Simulation summary

Task: estimate the MACE-MPA-0 (machine-learned potential) result for NaLi2MoF6 in R-3 (+3% uniaxial strain along [0001], other dimensions held).
Answer: wavenumber of the lowest-lying optical phonon at the Brillouin zone centre (negative if imaginary) 104.5 1/cm